RPBE//r2SCAN+rVV10 predicts that the reaction Al(dmae)2* + F* + Hdmae(g) → Al(dmae)3* + HF(g) (dmae = 2-dimethylaminoethoxide) at the added Al atom (originally bonded to 5 F) on α-AlF3(01-12) with one extra AlF3 formula unit (A = 1.92 nm² per surface cell) (remark: not checked against measurements) has a reaction energy of ligand uptake of 0.72 eV.